{"compound": "tetragonal Ga4 Pt1 Ru2", "space_group": "I4/mmm, No. 139", "system": "Ir replacing Pt (Ir_Pt), 1 in 4", "method": "GGA-PBEsol", "density of electronic states g(E) within roughly 0.4 eV on either side of the Fermi level [states/eV per atom]": 0.377}
{"compound": "orthorhombic Al3 As3 In2 P2(100) surface", "space_group": "Imm2, No. 44", "system": "8.1 Å film", "method": "HSE", "theoretical energy gap [eV]": 1.72}
{"compound": "fergusonite yttrium orthoniobate", "space_group": "C2/c, No. 15", "system": "Ru replacing Y (Ru_Y), 1 in 4", "method": "WC", "cell spin magnetic moment [μ_B]": 5, "maximum local spin moment [μ_B]": 3.166}
{"compound": "Ag3Ga2Al6", "space_group": "R-3m", "method": "GGA-PBEsol", "remark": "doubtful", "density of electronic states g(E) within roughly 0.4 eV on either side of the Fermi level [states/eV per atom]": 0.332}
{"compound": "orthorhombic Fe5 Ga7 Sc1", "space_group": "Imm2, No. 44", "system": "neutral Fe-on-Ga antisite defect (Fe_Ga) (next to 4 Fe, 9 Ga and 1 Sc), 26-atom cell", "method": "r²SCAN", "density of electronic states g(E) within roughly 0.4 eV on either side of the Fermi level [states/eV per atom]": 0.467, "spin polarization ratio near the Fermi energy [%]": -17.28, "cell spin magnetic moment [μ_B]": 25.53, "maximum local spin moment [μ_B]": 2.956}
{"compound": "InGa4As5", "space_group": "Cm", "method": "GGA-PBEsol", "remark": "doubtful: the gap is so narrow that the bands may be inverted", "conduction-band effective mass [m_0]": 0.02}
{"compound": "rhombohedral Sc4 Si1 Zn3", "space_group": "R-3m, No. 166", "system": "neutral vacant Zn site (Va_Zn) (next to 8 Sc and 6 Zn), 32-atom cell, from the pure elements", "method": "HSE", "remark": "doubtful: it includes the strain energy of another functional's geometry", "formation energy E_f [eV]": 2.11}
{"compound": "rhombohedral Ge4 S2 Se1 Te1(11-20) surface", "space_group": "R3m, No. 160", "system": "7.8 Å film", "method": "HSE", "ionisation energy [eV]": 5.28}
{"compound": "cubic Nb1 S4 Tl3", "space_group": "I-43m, No. 217", "system": "Hg replacing Tl (Hg_Tl), 8.33% Hg", "method": "TASK", "cell spin magnetic moment [μ_B]": 0.991, "maximum local spin moment [μ_B]": 0.354}
{"compound": "tetragonal Ag2 Au1", "space_group": "I41/amd, No. 141", "system": "neutral vacant Ag site (Va_Ag) (next to 8 Ag and 4 Au), 24-atom cell, Ag-rich", "method": "HSE", "remark": "doubtful: it includes the strain energy of another functional's geometry", "formation energy E_f [eV]": 0.80}
{"compound": "monoclinic Cu2 Hg1 Se2 Si1 Te2", "space_group": "C2, No. 5", "system": "Cl replacing Se (Cl_Se), 1 in 8", "method": "HSE", "theoretical widest DOS gap near the Fermi level E_F [eV]": 0.752, "theoretical energy separation between the highest filled and lowest empty states [eV]": 0.000}
{"compound": "PtNi5Al6", "space_group": "Cmmm", "system": "neutral C interstitial, 36-atom cell, from the pure elements", "method": "GGA-PBEsol", "formation energy E_f [eV]": 2.74}
{"compound": "rhombohedral Al3 Pd4 Ti1(11-20) surface", "space_group": "R-3m, No. 166", "system": "4.3 Å film", "method": "HSE", "density of electronic states g(E) within roughly 0.2 eV on either side of the Fermi level [states/eV per atom]": 0.572}
{"compound": "A15 Mo3Ge", "system": "neutral interstitial C atom (C_i), 32-atom cell", "method": "LDA", "density of electronic states g(E) within roughly 0.4 eV on either side of the Fermi level [states/eV per atom]": 0.513}
{"compound": "GaGeSe", "space_group": "C2/m", "method": "rVV10", "theoretical energy gap [eV]": 0.00}
{"compound": "triclinic Cs4 S1 Se1 Te4 Tl4", "space_group": "P-1, No. 2", "method": "GGA-PBEsol", "E_f [eV/atom]": -0.63}
{"compound": "monoclinic Se3 Te1 W2", "space_group": "Pm, No. 6", "system": "2D sheet, 2 layers", "method": "rev-vdW-DF2", "remark": "doubtful", "work function Φ [eV]": 5.22}
{"compound": "orthorhombic Mo1 Ta3 W2", "space_group": "Cmmm, No. 65", "system": "neutral Mo-on-Ta antisite defect (Mo_Ta) (next to 2 Mo and 6 W), 36-atom cell", "method": "GGA-PBEsol", "density of electronic states g(E) within roughly 0.4 eV on either side of the Fermi level [states/eV per atom]": 0.662}
{"compound": "trigonal Ba1 Fe1 Na2 O8 V2", "space_group": "P-3m1, No. 164", "method": "HSE", "maximum local spin moment [μ_B]": 3.649}
{"compound": "rhombohedral Pd2 Sb1 Sn4", "space_group": "R-3m, No. 166", "method": "LDA", "density of electronic states g(E) within roughly 0.4 eV on either side of the Fermi level [states/eV per atom]": 0.477}
{"compound": "CuAl4", "space_group": "I4/mmm", "system": "Ge substituting for Al (next to 8 Al and 4 Cu), 5% Ge", "method": "GGA-PBEsol", "density of electronic states g(E) within roughly 0.4 eV on either side of the Fermi level [states/eV per atom]": 0.330}
{"compound": "trigonal Ge4 Si1 Sn7", "space_group": "P3m1, No. 156", "method": "r²SCAN", "density of electronic states g(E) within roughly 0.4 eV on either side of the Fermi level [states/eV per atom]": 0.093}
{"compound": "trigonal F2 O6 P2 Ti1", "space_group": "P-3, No. 147", "system": "2D sheet, 1 layer", "method": "rVV10", "CBM depth below vacuum [eV]": 5.43}
{"compound": "MnP-type rhodium monoarsenide(100) surface", "system": "11.2 Å film", "method": "LDA", "work function Φ [eV]": 5.15}